crystal & space group & method & result \\
\hline
L12 TiPt$_3$ & No. 221 & DFT-r2SCAN & Poisson's ratio (Hill average) 0.302; longitudinal speed of sound in a polycrystal 4.903 km/s; transverse speed of sound in a polycrystal 2.613 km/s; elastic Debye temperature 351.5 K \\
GeSi$_2$ & No. 119 & r2SCAN+rVV10 & volume 21 Å³/atom \\